Simulation summary

r²SCAN+rVV10 run on S/Ag(111) with 3.5 S atoms nm⁻² adsorbed on the originally clean surface, periodic surface cell, 0.86 nm² in area (remark: from a provisional projection) finished: initial mean ICOHP of intact Ag–Ag backbonds, surface Ag later bonded to 1 added S = -0.62 eV, post-modification mean ICOHP of surviving Ag-Ag back bonds at surface Ag bonded to 1 added S = -0.57 eV
rev-vdW-DF2 run on otherwise hydrogen-terminated Si(110) surface, band of the bend of SiH bonded to Ge and two Si (2 modes per cell) beside the reacting site before the step Si2H6(g) → Si2H5* + H* (at two bonded surface atoms (bare Si and bare Ge)), computational cell 1.3 nm² in area finished: intensity-weighted average harmonic wavenumber = 597 1/cm